{"compound": "hexagonal La2O3", "space_group": "P-3m1", "system": "Cu on La's site, charge +2, spin 1, about C1 symmetry, nucleus: Cu with 4 O at 1.84 to 1.88 Å and 2 La at 3.21 to 3.22 Å, part of the defect, 3.66 Å from the atom with the most spin", "method": "hybrid DFT (HSE06)", "remark": "transition-metal guests' couplings missed their lab check; a lower, rearranged state exists", "principal value of A(⁶³Cu) closest to zero [MHz]": 0.90, "⁶³Cu hyperfine A-tensor eigenvalue with the second-largest absolute value [MHz]": -1.17, "largest-magnitude principal value of the ⁶³Cu hyperfine tensor [MHz]": -1.66, "A_iso^core(⁶³Cu) [MHz]": 0.15}
{"compound": "alpha-quartz SiO₂", "system": "Cuᵢ-Hf(Si) complex, charge 0, spin 1/2, about C1 symmetry, nucleus: Cu with 2 O at 2.14 to 2.17 Å and 1 Hf at 2.61 Å, part of the defect and with the most spin", "method": "hybrid DFT (HSE06)", "remark": "transition-metal guests' couplings missed their lab check; this charge is never the stable one; much of the isotropic part may be the PAW potential's error; the orbital term is left out, and may be large", "principal value of A(⁶³Cu) closest to zero [MHz]": 4246, "⁶³Cu hyperfine A-tensor eigenvalue with the second-largest absolute value [MHz]": 4252, "largest-magnitude principal value of the ⁶³Cu hyperfine tensor [MHz]": 4329, "A_iso^core(⁶³Cu) [MHz]": 29.0}
{"compound": "rutile GeO2", "space_group": "P42/mnm", "system": "Cu on Ge's site, charge +1, spin 2, about C2v symmetry, nucleus: Cu with 6 O at 1.90 to 1.98 Å, part of the defect and with the most spin", "method": "hybrid DFT (HSE06)", "remark": "transition-metal guests' couplings missed their lab check; much of the isotropic part may be the PAW potential's error; the orbital term is left out, and may be large", "principal value of A(⁶³Cu) closest to zero [MHz]": -144, "⁶³Cu hyperfine A-tensor eigenvalue with the second-largest absolute value [MHz]": -159, "largest-magnitude principal value of the ⁶³Cu hyperfine tensor [MHz]": -177, "A_iso^core(⁶³Cu) [MHz]": -84.7}